Calculated properties

With PBEsol, we obtain for trigonal GaAlBiSb (space group P3m1) ((1,1) superlattice) a density of 5.856 g/cm³, a mean distance to the nearest neighbour of 2.690 Å, a lattice constant a of 4.394 Å, a lattice constant c of 7.250 Å, a mean distance from Bi to its 4 nearest neighbours of 2.720 Å and a mean distance from Sb to its 4 nearest neighbours of 2.681 Å.

Calculations on tetragonal Zr2NiPtGe2 (space group P-4m2) ((3,3) superlattice) with PBEsol yield a density of 9.003 g/cm³, a mean distance to the nearest neighbour of 2.579 Å, a lattice constant a of 4.215 Å, a lattice constant c of 18.11 Å, a mean distance from Pt to its 8 nearest neighbours of 2.637 Å and a mean distance from Ni to its 8 nearest neighbours of 2.549 Å.

Calculations on tetragonal yttrium tantalate (space group I-4m2) with PBEsol yield a density of 6.349 g/cm³, a mean distance to the nearest neighbour of 2.011 Å, a lattice constant a of 3.989 Å, a lattice constant c of 10.97 Å and a mean distance from Ta to its 6 nearest neighbours of 1.998 Å. In the lab, YTaO4 (phase not stated) shows a density of 7.5 g/cm³ (Nb-activated phosphor).

Calculations on orthorhombic W2HfTiO8 (space group Pmma) ((2,2) superlattice) with PBE yield a density of 8.547 g/cm³, a mean distance to the nearest neighbour of 2.000 Å, a lattice constant a of 6.950 Å, a lattice constant b of 2.974 Å, a lattice constant c of 13.57 Å and a mean distance from Ti to its 6 nearest neighbours of 2.039 Å.

Calculations on In2AlGaN4 (space group P2221) (2 + 2 superlattice) with PBE yield a density of 5.922 g/cm³, a mean distance to the nearest neighbour of 1.996 Å, a lattice constant a of 4.782 Å, a lattice constant b of 9.376 Å, a lattice constant c of 4.783 Å and a mean distance from Al to its 4 nearest neighbours of 1.916 Å.

Calculations on trigonal HfZrCN (space group P3m1) ((1,1) superlattice) with PBE yield a density of 9.890 g/cm³, a mean distance to the nearest neighbour of 2.305 Å, a lattice constant a of 3.217 Å, a lattice constant c of 5.540 Å, a mean distance from N to its 6 nearest neighbours of 2.332 Å and a mean distance from C to its 6 nearest neighbours of 2.303 Å.

Calculations on L10 PdPt (space group P4/mmm) (1 + 1 superlattice) with PBEsol yield a density of 17.00 g/cm³, a mean distance to the nearest neighbour of 2.750 Å, a lattice constant a of 2.754 Å, a lattice constant c of 3.882 Å, a mean distance from Pd to its 12 nearest neighbours of 2.751 Å and a mean distance from Pt to its 12 nearest neighbours of 2.751 Å.

With r2SCAN+D3(BJ), we obtain for SiGeS4 (space group Pccm) (1 + 1 superlattice) a density of 2.526 g/cm³, a mean distance to the nearest neighbour of 2.179 Å, a lattice constant a of 5.707 Å, a lattice constant b of 9.280 Å, a lattice constant c of 5.682 Å and a mean distance from Si to its 4 nearest neighbours of 2.144 Å.